Computed values

skutterudite IrSb$_3$ by DFT-r2SCAN => rms atomic displacement of iridium per Cartesian direction at 0 K 0.027 Å, rms atomic displacement of antimony per Cartesian direction at 0 K 0.033 Å
TcC$_3$O$_3$Cl (space group I$\bar{4}$3m, cubic) by r²SCAN+rVV10 => rms atomic displacement of technetium per Cartesian direction at 0 K 0.042 Å, rms atomic displacement of carbon per Cartesian direction at 0 K 0.066 Å, rms atomic displacement of oxygen per Cartesian direction at 0 K 0.084 Å, rms atomic displacement of chlorine per Cartesian direction at 0 K 0.055 Å
Ba$_4$AlSbO$_8$ (space group Cmmm, orthorhombic) by DFT-r2SCAN => rms atomic displacement of barium per Cartesian direction at 0 K 0.035 Å, rms atomic displacement of aluminum per Cartesian direction at 0 K 0.048 Å, rms atomic displacement of antimony per Cartesian direction at 0 K 0.028 Å, rms atomic displacement of oxygen per Cartesian direction at 0 K 0.058 Å
Ru (space group P6$_3$/mmc, hexagonal) by DFT-r2SCAN => rms atomic displacement of ruthenium per Cartesian direction at 0 K 0.032 Å
CrON (space group C2/m, monoclinic) by DFT-r2SCAN => rms atomic displacement of chromium per Cartesian direction at 0 K 0.034 Å, rms atomic displacement of oxygen per Cartesian direction at 0 K 0.050 Å, rms atomic displacement of nitrogen per Cartesian direction at 0 K 0.047 Å
Mn$_6$Ni$_{16}$Si$_7$ G-phase by DFT-r2SCAN => rms atomic displacement of manganese per Cartesian direction at 0 K 0.046 Å, rms atomic displacement of nickel per Cartesian direction at 0 K 0.039 Å, rms atomic displacement of silicon per Cartesian direction at 0 K 0.046 Å
InGaTeO6 (space group P-31c) by DFT-r2SCAN => rms atomic displacement of indium per Cartesian direction at 0 K 0.032 Å, rms atomic displacement of gallium per Cartesian direction at 0 K 0.036 Å, rms atomic displacement of tellurium per Cartesian direction at 0 K 0.027 Å, rms atomic displacement of oxygen per Cartesian direction at 0 K 0.052 Å
Fe$_2$(C$_2$O$_4$)(HPO$_4$)$_2$·2H$_2$O (space group P$\bar{1}$, triclinic) by r²SCAN+U+rVV10 => rms atomic displacement of iron per Cartesian direction at 0 K 0.042 Å, rms atomic displacement of hydrogen per Cartesian direction at 0 K 0.136 Å, rms atomic displacement of carbon per Cartesian direction at 0 K 0.054 Å, rms atomic displacement of phosphorus per Cartesian direction at 0 K 0.043 Å, rms atomic displacement of oxygen per Cartesian direction at 0 K 0.063 Å
samarium tin sulfide Sm$_2$SnS$_5$ (space group Pbam, orthorhombic) by DFT-r2SCAN => rms atomic displacement of samarium per Cartesian direction at 0 K 0.035 Å, rms atomic displacement of tin per Cartesian direction at 0 K 0.036 Å, rms atomic displacement of sulfur per Cartesian direction at 0 K 0.050 Å
Ca(H$_2$PO$_4$)$_2$·H$_2$O (space group P$\bar{1}$, triclinic) by r²SCAN+rVV10 => rms atomic displacement of calcium per Cartesian direction at 0 K 0.049 Å, rms atomic displacement of hydrogen per Cartesian direction at 0 K 0.133 Å, rms atomic displacement of phosphorus per Cartesian direction at 0 K 0.046 Å, rms atomic displacement of oxygen per Cartesian direction at 0 K 0.068 Å
CuPSe (space group Pnma, orthorhombic) by DFT-r2SCAN => rms atomic displacement of copper per Cartesian direction at 0 K 0.049 Å, rms atomic displacement of phosphorus per Cartesian direction at 0 K 0.050 Å, rms atomic displacement of selenium per Cartesian direction at 0 K 0.042 Å
Zr2Si (space group I4/mcm) by DFT-r2SCAN => rms atomic displacement of zirconium per Cartesian direction at 0 K 0.034 Å, rms atomic displacement of silicon per Cartesian direction at 0 K 0.047 Å